We ran r2SCAN+rVV10 on one Pt atom on free-standing pristine monolayer 1H-MoSe2 (where it lands) and found that its Bader charge of Pt is -0.13 e, its Hirshfeld spin moment of Pt is 0.00 Bohr magnetons, its M_tot is 0 Bohr magnetons, its d_min(Pt–Se) is 2.38 angstrom and its d_min(Pt–Mo) is 2.75 angstrom.
When CuCl adsorbed on the CH3-precovered Al-terminated θ-CuAl2(001) surface (6.8 CH3/nm²) (lateral cell area: 1.46 nm²) is calculated with RPBE//rev-vdW-DF2 (remark: the same calculation in rev-vdW-DF2 missed its lab check on clean surfaces; the surface itself rearranges; the layer rearranges into a higher form than its reference, and a lower one may exist; an adsorbed state may be short-lived), the adsorption energy ΔE_ads (exothermic negative) is -1.99 eV and the E_ads − E_ads(clean surface), positive if weaker is 0.74 eV.